Simulation summary

Calculations on the (0001) face of Pd12PtCu6 in R-3, no. 148 with r2SCAN meta-GGA (remark: on (0001), O next to Cu and Pd, H to Pd) yield a DFT-r2SCAN reaction barrier for H2O dissociation from the adsorbed molecular precursor of 0.97 eV, a r2SCAN activation energy for H2O dissociation from the gas phase of 0.51 eV and a TS energy for H2O bond scission calculated with the r2SCAN meta-GGA of 0.512 eV.
Calculations on the (001) face of La3Pt4In7 in C2/m, no. 12 with r2SCAN meta-GGA (remark: on (001), O next to La, H to La and Pt) yield a DFT-r2SCAN reaction barrier for H2O dissociation from the adsorbed molecular precursor of 0.12 eV and a TS energy for H2O bond scission calculated with the r2SCAN meta-GGA of -0.837 eV.
Calculations on the (0001) face of niobium hemicarbide in P-3m1, no. 164 with r2SCAN meta-GGA (remark: on (0001), nearest to Nb) yield a DFT-r2SCAN reaction barrier for H2O dissociation from the adsorbed molecular precursor of 0.23 eV and a TS energy for H2O bond scission calculated with the r2SCAN meta-GGA of -0.516 eV.
With r2SCAN meta-GGA, we obtain for the (11-1) face of Ba2Rh2In in C2/c, no. 15 (remark: on (11−1), O next to Ba, H to Ba and Rh) a DFT-r2SCAN reaction barrier for H2O dissociation from the adsorbed molecular precursor of 0.06 eV and a TS energy for H2O bond scission calculated with the r2SCAN meta-GGA of -0.85 eV.
Calculations on the (001) face of ZrMoN in P4/nmm, no. 129 with r2SCAN meta-GGA (remark: on (001), O next to Zr, H to N and Zr) yield a DFT-r2SCAN reaction barrier for H2O dissociation from the adsorbed molecular precursor of 0.34 eV and a TS energy for H2O bond scission calculated with the r2SCAN meta-GGA of -0.31 eV.
With r2SCAN meta-GGA, we obtain for the (311) face of NbRuB in Pmma, no. 51 (remark: on (311), next to Nb and Ru) a DFT-r2SCAN reaction barrier for H2O dissociation from the adsorbed molecular precursor of 0.30 eV, an EFS(H2O dissociation, adjacent fragments, r²SCAN) of -2.52 eV and a TS energy for H2O bond scission calculated with the r2SCAN meta-GGA of -0.782 eV.
With r2SCAN meta-GGA, we obtain for the (001) face of NiMn2N2 in I4/mmm, no. 139 (remark: on (001), next to Mn) a DFT-r2SCAN reaction barrier for H2O dissociation from the adsorbed molecular precursor of 2.05 eV, a r2SCAN activation energy for H2O dissociation from the gas phase of 1.68 eV, an EFS(H2O dissociation, adjacent fragments, r²SCAN) of 1.10 eV and a TS energy for H2O bond scission calculated with the r2SCAN meta-GGA of 1.677 eV.
Calculations on the (0001) surface of Be in P63/mmc with r2SCAN meta-GGA (remark: on (0001)) yield a DFT-r2SCAN reaction barrier for H2O dissociation from the adsorbed molecular precursor of 0.84 eV, a r2SCAN activation energy for H2O dissociation from the gas phase of 0.67 eV, an EFS(H2O dissociation, adjacent fragments, r²SCAN) of -0.27 eV and a TS energy for H2O bond scission calculated with the r2SCAN meta-GGA of 0.667 eV.
Calculations on the (11-21) face of CrCoAs in P-62m, no. 189 with r2SCAN meta-GGA (remark: on the CoAs side of (11−21), O next to Cr, H to Co and Cr) yield a DFT-r2SCAN reaction barrier for H2O dissociation from the adsorbed molecular precursor of 0.54 eV and a TS energy for H2O bond scission calculated with the r2SCAN meta-GGA of -0.194 eV.
With r2SCAN meta-GGA, we obtain for the (001) face of HfZr5Si4 in P4/m, no. 83 (remark: on the Zr side of (001), nearest to Zr) a DFT-r2SCAN reaction barrier for H2O dissociation from the adsorbed molecular precursor of 0.01 eV and a TS energy for H2O bond scission calculated with the r2SCAN meta-GGA of -0.91 eV.
With r2SCAN meta-GGA, we obtain for the (130) surface of ZrPtZn in Cmcm (remark: on (130), O next to Zr, H to Pt and Zr) a DFT-r2SCAN reaction barrier for H2O dissociation from the adsorbed molecular precursor of 0.22 eV, an EFS(H2O dissociation, adjacent fragments, r²SCAN) of -2.22 eV and a TS energy for H2O bond scission calculated with the r2SCAN meta-GGA of -0.855 eV.
With r2SCAN meta-GGA, we obtain for the (11-20) face of NbW4 in R-3m, no. 166 (remark: on (11−20), O next to Nb and W, H to W) a DFT-r2SCAN reaction barrier for H2O dissociation from the adsorbed molecular precursor of 0.46 eV, a TS energy for H2O bond scission calculated with the r2SCAN meta-GGA of -0.371 eV and an EFS(H2O dissociation, adjacent fragments, r²SCAN) of -2.34 eV.
Calculations on the (110) face of Sn5S6 in C2/m, no. 12 with r2SCAN meta-GGA (remark: on (110), O next to Sn, H to S) yield a DFT-r2SCAN reaction barrier for H2O dissociation from the adsorbed molecular precursor of 0.77 eV, a r2SCAN activation energy for H2O dissociation from the gas phase of 0.43 eV, an EFS(H2O dissociation, adjacent fragments, r²SCAN) of 0.12 eV and a TS energy for H2O bond scission calculated with the r2SCAN meta-GGA of 0.425 eV.
Calculations on the (20-1) face of Hf3TiN in C2/m, no. 12 with r2SCAN meta-GGA (remark: on (20−1), next to Hf and Ti) yield a DFT-r2SCAN reaction barrier for H2O dissociation from the adsorbed molecular precursor of 0.10 eV, a TS energy for H2O bond scission calculated with the r2SCAN meta-GGA of -1.093 eV and an EFS(H2O dissociation, adjacent fragments, r²SCAN) of -3.73 eV.
Calculations on the (100) surface of Ti3TlN in Pm-3m with r2SCAN meta-GGA (remark: on the Ti2N side of (100), nearest to Ti) yield a DFT-r2SCAN reaction barrier for H2O dissociation from the adsorbed molecular precursor of 0.26 eV and a TS energy for H2O bond scission calculated with the r2SCAN meta-GGA of -0.463 eV.
With r2SCAN meta-GGA, we obtain for the (112) surface of Ta2CoB2 in Immm (remark: on (112), O next to Ta, H to Co and Ta) a DFT-r2SCAN reaction barrier for H2O dissociation from the adsorbed molecular precursor of 0.32 eV and an EFS(H2O dissociation, adjacent fragments, r²SCAN) of -2.06 eV.
Calculations on the (103) surface of TmCu2Ge2 in I4/mmm with r2SCAN meta-GGA (remark: on (103), O next to Tm, H to Ge and Tm) yield a DFT-r2SCAN reaction barrier for H2O dissociation from the adsorbed molecular precursor of 0.71 eV, a TS energy for H2O bond scission calculated with the r2SCAN meta-GGA of -0.23 eV and an EFS(H2O dissociation, adjacent fragments, r²SCAN) of -0.88 eV.
Calculations on the (112) face of NiZn3 in I4/mmm, no. 139 with r2SCAN meta-GGA (remark: on (112), O next to Zn, H to Ni) yield a DFT-r2SCAN reaction barrier for H2O dissociation from the adsorbed molecular precursor of 0.93 eV, a r2SCAN activation energy for H2O dissociation from the gas phase of 0.68 eV, an EFS(H2O dissociation, adjacent fragments, r²SCAN) of -0.63 eV and a TS energy for H2O bond scission calculated with the r2SCAN meta-GGA of 0.684 eV.
With r2SCAN meta-GGA, we obtain for the (001) face of MgHf4N5 in I4/m, no. 87 (remark: on (001), O next to Hf, H to Hf and N) a DFT-r2SCAN reaction barrier for H2O dissociation from the adsorbed molecular precursor of 0.16 eV and a TS energy for H2O bond scission calculated with the r2SCAN meta-GGA of -0.531 eV.
With r2SCAN meta-GGA, we obtain for the (112) surface of Pd4Se in P-421c (remark: on the Pd side of (112), next to Pd) a DFT-r2SCAN reaction barrier for H2O dissociation from the adsorbed molecular precursor of 0.98 eV, a r2SCAN activation energy for H2O dissociation from the gas phase of 0.50 eV, an EFS(H2O dissociation, adjacent fragments, r²SCAN) of -0.10 eV and a TS energy for H2O bond scission calculated with the r2SCAN meta-GGA of 0.498 eV.
With r2SCAN meta-GGA, we obtain for the (301) surface of Co4Ni5 in I4/mmm (remark: on (301), next to Co) a DFT-r2SCAN reaction barrier for H2O dissociation from the adsorbed molecular precursor of 0.94 eV, a r2SCAN activation energy for H2O dissociation from the gas phase of 0.46 eV and a TS energy for H2O bond scission calculated with the r2SCAN meta-GGA of 0.459 eV.
Calculations on the (0001) surface of HfZr3 in P63/mmc with r2SCAN meta-GGA (remark: on (0001), next to Hf and Zr) yield a DFT-r2SCAN reaction barrier for H2O dissociation from the adsorbed molecular precursor of 0.08 eV, a TS energy for H2O bond scission calculated with the r2SCAN meta-GGA of -0.716 eV and an EFS(H2O dissociation, adjacent fragments, r²SCAN) of -3.73 eV.
Calculations on the (310) face of LaNi2In2 in C2/m, no. 12 with r2SCAN meta-GGA (remark: on (310), O next to La, H to La and Ni) yield a DFT-r2SCAN reaction barrier for H2O dissociation from the adsorbed molecular precursor of 0.45 eV and a TS energy for H2O bond scission calculated with the r2SCAN meta-GGA of -0.271 eV.
With r2SCAN meta-GGA, we obtain for the (0001) face of Li12Cd6In in R-3, no. 148 (remark: on (0001), O next to Li, H to Cd and Li) a DFT-r2SCAN reaction barrier for H2O dissociation from the adsorbed molecular precursor of 0.27 eV, an EFS(H2O dissociation, adjacent fragments, r²SCAN) of -2.49 eV and a TS energy for H2O bond scission calculated with the r2SCAN meta-GGA of -0.544 eV.